Computed values

formula; symmetry; system; functional; remark; result
RuRh3; No. 65; -; DFT (LDA); -; "D(E) averaged from about 0.2 eV below to about 0.2 eV above EF 1.211 states/eV per atom; Fermi velocity averaged over the Fermi surface 4.935 10⁵ m/s"
LaPtCu4; No. 216; -; WC; -; D(E) averaged from about 0.2 eV below to about 0.2 eV above EF 0.517 states/eV per atom
SrPtP; No. 194; -; TPSS; -; D(E) averaged from about 0.2 eV below to about 0.2 eV above EF 0.531 states/eV per atom
Hf2VTiN4; No. 25; in the Hf2ZrTiN4 lattice; mBEEF; doubtful; "D(E) averaged from about 0.2 eV below to about 0.2 eV above EF 0.285 states/eV per atom; spin polarisation of the electronic states near the Fermi level -32.18 %; maximum local spin moment 2.213 μB"
AgPdSn2; No. 123; in the AgInSn2 lattice; SCAN+rVV10; -; "D(E) averaged from about 0.2 eV below to about 0.2 eV above EF 0.445 states/eV per atom; Fermi velocity averaged over the Fermi surface 7.050 10⁵ m/s"
YHfIn2; No. 123; -; hybrid DFT (HSE06); -; "D(E) averaged from about 0.2 eV below to about 0.2 eV above EF 0.642 states/eV per atom; Fermi velocity averaged over the Fermi surface 4.402 10⁵ m/s"
orthorhombic nickel monosilicide; No. 62; (100) plane strained biaxially by +1%; DFT (r2SCAN); doubtful; D(E) averaged from about 0.2 eV below to about 0.2 eV above EF 0.242 states/eV per atom
Ta3Rh5; No. 65; (001) plane strained biaxially by +1.6%; optB88-vdW; -; D(E) averaged from about 0.2 eV below to about 0.2 eV above EF 0.785 states/eV per atom
W3B2; No. 127; -; r²SCAN+SOC; -; D(E) averaged from about 0.2 eV below to about 0.2 eV above EF 0.388 states/eV per atom
SrMg2Sn2; No. 139; -1.2% strain applied along the [110] axis; DFT-PBEsol; -; "D(E) averaged from about 0.2 eV below to about 0.2 eV above EF 0.400 states/eV per atom; energy relative to the unstrained structure 0.593 meV/atom; axial stress under uniaxial loading (tensile positive) -0.570 GPa"
Pb2S3; No. 166; in the Sn2S3 lattice; r²SCAN+rVV10; -; D(E) averaged from about 0.2 eV below to about 0.2 eV above EF 0.469 states/eV per atom
NbMo2Si6; No. 21; (001) plane strained biaxially by -1%; DFT-PBEsol; -; "D(E) averaged from about 0.2 eV below to about 0.2 eV above EF 0.288 states/eV per atom; energy relative to the unstrained structure 3.887 meV/atom; average in-plane normal stress (+ tensile, − compressive) -4.664 GPa"
AgCu2InS4; No. 121; -; BEEF-vdW; -; D(E) averaged from about 0.2 eV below to about 0.2 eV above EF 0.775 states/eV per atom
ZrTi3C4; Pm-3m; -; HISS+SOC; -; D(E) averaged from about 0.2 eV below to about 0.2 eV above EF 0.059 states/eV per atom
AuRh3; P-6m2; -; hybrid DFT (HSE06); -; "D(E) averaged from about 0.2 eV below to about 0.2 eV above EF 1.174 states/eV per atom; Fermi velocity averaged over the Fermi surface 3.828 10⁵ m/s"
Ti5Sn; No. 65; -; GAM; -; D(E) averaged from about 0.2 eV below to about 0.2 eV above EF 1.287 states/eV per atom
CoAsTe; No. 31; -; hybrid DFT (HSE06); -; D(E) averaged from about 0.2 eV below to about 0.2 eV above EF 0.066 states/eV per atom
ruthenium monosilicide; No. 71; -; DFT (r2SCAN); -; "D(E) averaged from about 0.2 eV below to about 0.2 eV above EF 0.392 states/eV per atom; Fermi velocity averaged over the Fermi surface 4.607 10⁵ m/s"
NbIrCo; P63/mmc; at 8 GPa; DFT (LDA); -; D(E) averaged from about 0.2 eV below to about 0.2 eV above EF 0.737 states/eV per atom
Li2AuGe; No. 216; -; hybrid DFT (HSE06); -; "D(E) averaged from about 0.2 eV below to about 0.2 eV above EF 0.222 states/eV per atom; Fermi velocity averaged over the Fermi surface 11.32 10⁵ m/s"
Ti4As5; I4/m; -; MS-B86bl; -; D(E) averaged from about 0.2 eV below to about 0.2 eV above EF 0.392 states/eV per atom
TaPd; No. 129; -0.8% strain applied along the [100] axis; DFT (r2SCAN); -; "D(E) averaged from about 0.2 eV below to about 0.2 eV above EF 0.506 states/eV per atom; Fermi velocity averaged over the Fermi surface 4.770 10⁵ m/s; energy relative to the unstrained structure 0.351 meV/atom; axial stress under uniaxial loading (tensile positive) -0.847 GPa"
indium monobismuthide; No. 129; -; DFT-PBEsol; -; "D(E) averaged from about 0.2 eV below to about 0.2 eV above EF 0.269 states/eV per atom; Fermi velocity averaged over the Fermi surface 6.649 10⁵ m/s"
EuAgBi; No. 186; -; vdW-DF-cx+U; -; "D(E) averaged from about 0.2 eV below to about 0.2 eV above EF 0.070 states/eV per atom; spin polarisation of the electronic states near the Fermi level 59.80 %; maximum local spin moment 6.752 μB"